DFT results

With DFT (r2SCAN), we obtain for TaFeSi (tantalum iron silicide) in Pnma, No. 62 an electronic density of states near the Fermi level (within about 0.4 eV) of 0.638 states/eV per atom. With DFT (PBEsol), we obtain for Nb5Ru6Pt intermetallic in Immm, No. 71 an electronic density of states near the Fermi level (within about 0.4 eV) of 0.756 states/eV per atom, a Voigt–Reuss–Hill shear modulus of 84.24 GPa, a Young's modulus (Voigt–Reuss–Hill average) of 228.2 GPa, a Poisson's ratio from the Hill-averaged bulk and shear moduli of 0.354, a v_L (polycrystal) of 5.710 km s⁻¹ and a polycrystalline transverse sound velocity of 2.711 km s⁻¹. With DFT (PBEsol), we obtain for an isolated sheet of Hf2S3Se3Ta an electronic density of states near the Fermi level (within about 0.4 eV) of 0.364 states/eV per atom. With DFT (PBEsol), we obtain for substitutional nickel on the manganese site in GdV4Mn3O12 (gadolinium vanadium manganese oxide) in Im-3, No. 204 (1 in 6) an electronic density of states near the Fermi level (within about 0.4 eV) of 0.679 states/eV per atom, a spin polarization ratio near the Fermi energy of 13.78 %, a total spin moment per cell of 47.49 μ_B and a max. atomic spin moment m_s of 6.916 μ_B. Calculations on a neutral Ge vacancy (site 1 of 3) in Ge5Se6 in C2/m (33-atom cell) with SG4 yield an electronic density of states near the Fermi level (within about 0.4 eV) of 0.441 states/eV per atom. With DFT (PBEsol), we obtain for a neutral H interstitial in HfW2TiO8 in Cmm2 (24-atom cell) an electronic density of states near the Fermi level (within about 0.4 eV) of 0.397 states/eV per atom. With HSE12, we obtain for Sc3RuAl2 intermetallic in P4/mmm, No. 123 an electronic density of states near the Fermi level (within about 0.4 eV) of 0.249 states/eV per atom. With DFT (PBEsol), we obtain for substitutional cadmium on the aluminum site (13-fold site) in Co3CuAl4 intermetallic in P4/mmm, No. 123 (1 in 16) an electronic density of states near the Fermi level (within about 0.4 eV) of 0.412 states/eV per atom.